NbMo (Pm3̄m) by DFT-PBEsol => electron-phonon coupling parameter 0.280, mean free path of electrons at 300 K 15.95 nm